According to DFT-PBE, 8H-SiC in P63mc has a calculated band gap of 1.76 eV. In the lab, it shows a band gap of 2.86 eV (8H, indirect, exciton gap).